{"formula": "PdNi4", "case": "(100) film, about 7 Å thick ({211} on the underlying cubic axes), with Pt for the outermost Ni", "xc": "r2SCAN", "magnetization M [μB per atom]": 0.6}
{"formula": "orthorhombic MgGeN2", "case": "cobalt at the germanium position, 25% Co", "xc": "r2SCAN", "total magnetic moment per cell [μ_B]": 5, "maximum local spin moment [μ_B]": 2.937}
{"formula": "Ga5AlP5Sb", "sg": "No. 25", "case": "tin at the phosphorus position (site 2 of 5), 20% Sn", "xc": "rSCAN", "computed E_gap (HOMO-LUMO) [eV]": 0.000}
{"formula": "Cd2Zn3O5", "sg": "No. 44", "case": "lanthanum at the cadmium position, 1 in 6", "xc": "r²SCAN+D4", "substitution energy E_sub [eV]": -4.5}
{"formula": "Pb6S5Te", "sg": "P-3m1", "case": "Bi substituting for S (site 2 of 3), 1 in 15", "xc": "PBEsol0", "remark": "doubtful", "total magnetic moment per cell [μ_B]": 0.500, "maximum local spin moment [μ_B]": 0.062}
{"formula": "ScTaO4", "sg": "No. 10", "case": "neutral scandium vacancy, 24-atom cell", "xc": "LDA", "total magnetic moment per cell [μ_B]": 3, "maximum local spin moment [μ_B]": 0.376}
{"formula": "Cu7IrAl8O16", "sg": "No. 12", "case": "close pair", "xc": "r²SCAN+D3(BJ)-ATM", "total magnetic moment per cell [μ_B]": 2, "maximum local spin moment [μ_B]": 0.644}
{"formula": "Hf2Pt2AlSb", "sg": "I-42d", "xc": "PET-OMat-S (machine-learned potential)", "bulk modulus B [GPa]": 147}
{"formula": "Cu3Au-type NbIr3(311) slab", "case": "3.5 Å film", "xc": "HSE06", "electron work function [eV]": 4.5}
{"formula": "Y5Ir2", "case": "(001)-oriented slab, about 7 Å thick, with Co for the outermost Ir", "xc": "PBEsol", "⟨d_NN⟩ [Å]": 2.633, "thickness d from the bottommost to the topmost atom [Å]": 5.633, "separation between a replacement atom and the closest atom in the rest of the thin film [Å]": 2.473}
{"formula": "TaFeCo2As2", "sg": "No. 26", "xc": "PBEsol", "computed bandgap [eV]": 0.0}
{"formula": "paramontroseite VO2", "sg": "No. 62", "xc": "rMS-RPBEl", "density of electronic states g(E) within roughly 0.4 eV on either side of the Fermi level [states/eV per atom]": 0.398, "spin polarization near E_F [%]": 99.90, "maximum local spin moment [μ_B]": 1.101}
{"formula": "Cs2BaI4(001) slab", "sg": "No. 12", "case": "9.3 Å film", "xc": "PBEsol", "surface energy γ [J/m²]": 0.1}
{"formula": "Zn5S2SeTe2", "sg": "No. 8", "case": "neutral tellurium vacancy (site 2 of 2), 30-atom cell, from the pure elements", "xc": "SOGGA", "remark": "doubtful: it includes the strain energy of another functional's geometry", "formation energy [eV]": 3.0}
{"formula": "CuF3", "sg": "No. 182", "case": "neutral copper vacancy, 24-atom cell", "xc": "r2SCAN", "remark": "doubtful: the cells may be in different spin or electronic states, so their differences needn't come from the stated change", "total magnetic moment per cell [μ_B]": 1}
{"formula": "CdHgC4N4S4", "sg": "No. 1", "case": "neutral nitrogen vacancy, 28-atom cell", "xc": "LDA", "total magnetic moment per cell [μ_B]": 1, "maximum local spin moment [μ_B]": 0.434}
{"formula": "In6P4AsSb", "sg": "No. 5", "case": "neutral oxygen interstitial, 36-atom cell, from the pure elements", "xc": "MACE-MPA-0 (machine-learned potential)", "formation energy [eV]": -1.7}
{"formula": "MoCrP4", "sg": "Cm", "xc": "HSE06", "volume [Å³/atom]": 13}
{"formula": "BaMg2AuSi", "sg": "No. 107", "xc": "r2SCAN", "density of electronic states g(E) within roughly 0.2 eV on either side of the Fermi level [states/eV per atom]": 0.380}
{"formula": "TiNbCN", "sg": "I41md", "case": "Sb substituting for Nb, 1 in 8", "xc": "r²SCAN+SOC", "remark": "doubtful: it includes the strain energy of another functional's geometry", "substitution energy E_sub [eV]": 6.5}
{"formula": "CsRbPdSe2", "sg": "Imm2", "case": "(010) surface, 15.2 Å film", "xc": "HSE06", "computed lowest direct bandgap [eV]": 1.827}
{"formula": "CdO", "sg": "Fm-3m", "case": "(001) surface, 7.1 Å film", "xc": "SevenNet-0 (machine-learned potential)", "surface energy γ [J/m²]": 0.5, "experiment": "CdO (Fm-3m): mean surface energy 0.5 J/m² (rough surface enthalpy from heat of dissolution of powder, heat of solution calorimetry)"}
{"formula": "Zr8CN2(001) slab", "sg": "No. 12", "case": "14.6 Å film", "xc": "HSE06", "remark": "doubtful: it includes the strain energy of another functional's geometry", "surface energy γ [J/m²]": 1.7}
{"formula": "Sn2Pt3S2Se8", "sg": "No. 156", "xc": "LDA", "density of electronic states g(E) within roughly 0.4 eV on either side of the Fermi level [states/eV per atom]": 0.165}
{"formula": "Mg3Zn5O8", "sg": "No. 6", "xc": "PBEsol", "enthalpy of formation [eV/atom]": -1.9}
{"formula": "Sn2TiO4", "sg": "No. 135", "case": "arsenic at the titanium position, 1 in 4", "xc": "HSE06", "remark": "doubtful: it includes the strain energy of another functional's geometry", "substitution energy E_sub [eV]": 7.4}
{"formula": "PuBr3", "sg": "No. 63", "case": "two-dimensional crystal, 1 layer", "xc": "HSE06+D3(BJ)", "remark": "doubtful", "EA [eV]": 4.5}
{"formula": "Sr2IrZn", "sg": "R3m", "case": "(11-20) surface, 10.8 Å film", "xc": "r²SCAN+SOC", "remark": "doubtful: it includes the strain energy of another functional's geometry", "surface energy γ [J/m²]": 0.8}
{"formula": "Mn4Al3", "case": "(001)-oriented slab, about 10 Å thick ({100} on the underlying cubic axes)", "xc": "LDA", "density of electronic states g(E) within roughly 0.2 eV on either side of the Fermi level [states/eV per atom]": 1.008}
{"formula": "Si4CGe3", "sg": "No. 121", "xc": "HSE06", "remark": "doubtful: it includes the strain energy of another functional's geometry", "enthalpy of formation [eV/atom]": 0.1}
{"formula": "MgHg3O2S2", "sg": "No. 5", "xc": "MACE-MPA-0+D3(BJ) (machine-learned potential)", "bulk modulus B [GPa]": 68}
{"formula": "Mg2C", "sg": "Fm-3m", "case": "(110) surface, 7.7 Å film", "xc": "r2SCAN", "computed bandgap [eV]": 0.5}